DFT results

Task: estimate the r²SCAN result for GaSnIO$_6$ in P312, trigonal.
Answer: hole conductivity effective mass (directional harmonic mean) 0.530 m_e